DFT results

Q: What does rev-vdW-DF2 give for EtCOOH adsorbed on Mo(110), with half a layer of O in threefold hollows (2×1) (coverage 0.89 per nm², intact)?
A: The shortest bond from adsorbate O to surface Mo is 2.18 Å.